Calculated properties

Within r²SCAN+rVV10, Ni3O12TiY4 (space group No. 2) (remark: doubtful: it includes the strain energy of another functional's geometry) is found to have a mixing enthalpy with respect to Pnma YTiO3 and Pnma YNiO3 of -97.59 meV per atom.